HSE06 predicts that tetragonal BaZrO$_{3}$ (barium zirconate) (I4/mcm, tetragonal) (shear strain of +2.25% between the [110] and [001] directions) has a ⟨d$_{NN}$⟩ of 2.256 angstrom, a shortest Zr–neighbor distance in the first coordination shell of 2.098 angstrom and a maximum first-shell Zr–neighbour separation r$_{max}$ of 2.099 angstrom.

r²SCAN+rVV10 predicts that trigonal GeS$_{7}$Sb$_{4}$ (P$\bar{3}$m1, trigonal) has an electron effective mass of 0.23 m_e.

r²SCAN predicts that Ba2HfBiO6 (P-1) ((010) biaxial strain, ε = -0.8%) has an electronic DOS in a window of about ±0.2 eV centered on the Fermi energy of 0.238 states/eV per atom, an E$_{strain}$ of 1.549 meV/atom and a mean in-plane normal stress in the tension-positive convention of -1.838 GPa.

r²SCAN predicts that Ca4S3 (R-3m) has a ΔE$_{f}$ of -2.1 eV/atom.